Simulation summary

Co monomer on Ta(110) with a quarter of the first-layer atoms replaced by Ni
functional: RPBE
remark: not checked against measurements; a lower site may have been missed; the adatom is metastable, as it's lower once it enters or rearranges the surface; it may sink or react before it hops; the adatom is partly embedded, or the surface buckles under it; functionals disagree on its spin; the added element's arrangement is assumed
minimum activation energy for surface diffusion by hopping: 0.761 eV
activation barrier for atomic exchange between the adatom and the surface layer: 0.179 eV

a single Pt adatom on Cu(100) under 3% of biaxial tension
functional: r²SCAN+rVV10
remark: not checked against measurements
minimum activation energy for surface diffusion by hopping: 1.114 eV
activation barrier for atomic exchange between the adatom and the surface layer: 0.510 eV